DFT results

With MS2, we obtain for a neutral Al-site vacancy (VAl) (next to 4 As) in tetragonal Al3PAs2 [I-4m2, #119] (30-atom cell, from the pure elements) (remark: doubtful: it includes the strain energy of another functional's geometry) a formation enthalpy of 4.95 eV.

Calculations on a neutral Zn-on-In antisite in cubic ZnIn2S4 [Fd-3m] (28-atom cell, from the pure elements) with PBE+D3(BJ) (remark: doubtful: it includes the strain energy of another functional's geometry) yield a formation enthalpy of 1.35 eV.

With PBE+D3, we obtain for a neutral Zn-site vacancy (VZn) in hexagonal ZnTe [P63mc, #186] (36-atom cell, Zn-rich) (remark: doubtful: it includes the strain energy of another functional's geometry) a formation enthalpy of 1.89 eV.

With vdW-DF-C09, we obtain for a neutral Se-site vacancy (VSe) (site 1 of 2) in hexagonal NbSe2 [P63/mmc, #194] (36-atom cell, Nb-rich) (remark: doubtful: it includes the strain energy of another functional's geometry) a formation enthalpy of 1.10 eV.

Calculations on a neutral N vacancy (site 3 of 5) in Sc3AlInN5 [Cm] (30-atom cell, from the pure elements) with r2SCAN meta-GGA (remark: doubtful: it includes the strain energy of another functional's geometry) yield a formation enthalpy of 3.42 eV.

With DFT-LDA, we obtain for a neutral Ga-on-As antisite (site 3 of 4) in GaAl4As4Sb [R3m] (40-atom cell, from the pure elements) (remark: doubtful: it includes the strain energy of another functional's geometry) a formation enthalpy of 2.09 eV.

With PBE+D3, we obtain for a neutral Ga-on-In antisite defect (GaIn) (site 3 of 3) in trigonal ordered In0.75Ga0.25Se [P3m1, #156] (32-atom cell, from the pure elements) (remark: doubtful: it includes the strain energy of another functional's geometry) a formation enthalpy of -0.15 eV.

With vdW-DF2, we obtain for a neutral Hf-site vacancy (VHf) in orthorhombic HfMoC [Pnma, #62] (24-atom cell, from the pure elements) (remark: doubtful: it includes the strain energy of another functional's geometry) a formation enthalpy of 2.88 eV.

Calculations on a neutral Ag-site vacancy (VAg) (site 3 of 4) in orthorhombic Ag6AlSn [Pmm2, #25] (32-atom cell, from the pure elements) with MACE-MPA-0 (machine-learned potential) yield a formation enthalpy of 0.52 eV.

With PET-MAD-S 1.6 (machine-learned potential), we obtain for a neutral Si-site vacancy (VSi) (next to 3 Ge and 1 Sn) in monoclinic ordered Sn0.3Ge0.3Si0.4 [Cm, #8] (30-atom cell, from the pure elements) a formation enthalpy of 2.16 eV.

With rVV10, we obtain for a neutral Sn-site vacancy (VSn) in tetragonal SnO (under -0.75% of biaxial strain in the (001) plane, 32-atom cell, O-rich) (remark: doubtful: it includes the strain energy of another functional's geometry) a formation enthalpy of -0.70 eV.

Calculations on a neutral Mg vacancy in MgCd3Se2Te2 [Pm] (32-atom cell, from the pure elements) with PET-OMAD-S+D3(BJ) (machine-learned potential) yield a formation enthalpy of 3.16 eV.

Calculations on a neutral K-on-Bi antisite defect (KBi) in cubic KBi2 [Fd-3m, #227] (24-atom cell, Bi-rich) with r2SCAN meta-GGA (remark: doubtful: the k-mesh, or the interpolation on it, may be too coarse) yield a formation enthalpy of 1.07 eV.

Calculations on a neutral Cd vacancy in CdZnO2 [P3m1] (36-atom cell, from the pure elements) with PBEsol+D3(BJ) (remark: doubtful: it includes the strain energy of another functional's geometry) yield a formation enthalpy of 5.25 eV.

With GGA-PBEsol, we obtain for a neutral Al-site vacancy (VAl) (site 3 of 5) in rhombohedral NiCuAl5 [R3m, #160] (28-atom cell, from the pure elements) a formation enthalpy of 0.90 eV.

With optB88-vdW, we obtain for the neutral C interstitial (C(i)) in hexagonal ordered TiSi0.5Ge0.5 [P-6m2, #187] (36-atom cell, from the pure elements) (remark: doubtful: it includes the strain energy of another functional's geometry) a formation enthalpy of 0.30 eV.

With GGA-PBE, we obtain for a neutral Pb-site vacancy (VPb) in monoclinic PbMoO4 [C2/c, #15] (24-atom cell, from the pure elements) (remark: doubtful: it includes the strain energy of another functional's geometry) a formation enthalpy of 5.32 eV.

Calculations on a neutral Al-on-S antisite defect (AlS) (next to 1 Al and 3 Ga) in triclinic GaAlS3 [P-1, #2] (30-atom cell, from the pure elements) with GGA-PBEsol yield a formation enthalpy of 2.90 eV.

Calculations on a neutral Ni vacancy in half-Heusler ScNiSb [F-43m] (24-atom cell, from the pure elements) with DFT-LDA (remark: doubtful: it includes the strain energy of another functional's geometry) yield a formation enthalpy of 1.29 eV.

Calculations on a neutral Sb vacancy in Cu2Sb [P4/nmm] (24-atom cell, Sb-rich) with r2SCAN meta-GGA yield a formation enthalpy of 1.68 eV.

With r²SCAN+rVV10, we obtain for a neutral Ti-on-Se antisite defect (TiSe) (site 7 of 7) in monoclinic TiPt3SSe7 [Pm, #6] (24-atom cell, from the pure elements) (remark: doubtful: it includes the strain energy of another functional's geometry) a formation enthalpy of 0.62 eV.

Calculations on a neutral Se-site vacancy (VSe) in 1T-PtSe2 (under +1.6% of biaxial strain in the (0001) plane, 27-atom cell, Pt-rich) with PBE+D3(BJ) (remark: doubtful) yield a formation enthalpy of 1.88 eV.

Calculations on a neutral Te-site vacancy (VTe) in paratellurite (TeO2) (24-atom cell, O-rich) with rSCAN (remark: doubtful: it includes the strain energy of another functional's geometry) yield a formation enthalpy of 1.97 eV.

With DFT-LDA, we obtain for a neutral Ga self-interstitial (Ga(i)) in monoclinic ordered Ga0.5Al0.5N [Cm, #8] (48-atom cell, from the pure elements) (remark: doubtful: it includes the strain energy of another functional's geometry) a formation enthalpy of 8.02 eV.